{"formula": "BaSrHf2Au4Bi4", "sg": "R3m", "xc": "DFT-PBE", "remark": "doubtful: it includes the strain energy of another functional's geometry", "energy of formation [eV/atom]": -0.4}